First-principles data

HfCp2Me2 adsorbed on bare RuO2(110), coverage 0.85 per nm², intact
functional: vdW-DF2
remark: the same calculation in r2SCAN+rVV10 missed its lab check; at best metastable, as a reacted form is lower in r2SCAN+rVV10
ΔE_ads (negative means binding): -1.60 eV

gas-phase reaction Ni(Me-amd)2 → NiH(Me-amd) + CH3NC(CH3)NCH2, Me-amd: N,N'-dimethylacetamidinate
functional: optB88-vdW//ωB97M-V
remark: the same calculation in ωB97M-V missed its lab check on main-group barriers; the saddle lies below the separated products; a bond opens before this saddle, over an unknown barrier; the products need a change of spin
transition-state enthalpy relative to reactants at 298 K, one step: 100.0 kJ mol⁻¹

amorphous In-Ga oxide (In:Ga = 3:1), O atom (bonded to 1 In and 2 Ga; 2.72 Å from the defect) at an O vacancy (charge 0; the missing O was bonded to 2 In and 2 Ga; nearest metals Ga at 1.8 Å, In at 1.9 Å, Ga at 2.2 Å, In at 2.7 Å and Ga at 3.3 Å)
functional: r2SCAN meta-GGA
remark: not checked against measurements; a learned potential made the glass; it may ionize in a larger cell; with the core hole its sign may differ
O 1s binding energy shift without final-state effects, relative to the O average in the defect-free film: 0.07 eV
ΔEB(O 1s, initial state) with respect to the same site in the defect-free cell: -0.11 eV

rutile TiO2 with 1 Sn for Ti in 8 formula units, (101) film clamped to the lattice of MoO2, space group P1, the ideal rutile cell's axes
functional: DFT-LDA
remark: the same calculation in PBEsol on the r2SCAN+rVV10 structure missed its lab check; for one orientation of the dopants
clamped-ion permittivity ε∞,a: 6.19
ion-clamped dielectric constant along b: 6.42
high-frequency relative permittivity parallel to the c axis: 7.93